Computed values

We ran revPBE on Rb2KCrF6 (Fm-3m) and found that its highest spin magnetic moment among all atomic sites is 2.727 Bohr magnetons.
When Ge3Si3N8 (P-6) ((0001)-plane biaxial strain: -3%) is calculated with PBEsol, the volume per atom is 10.8 Å^3/atom.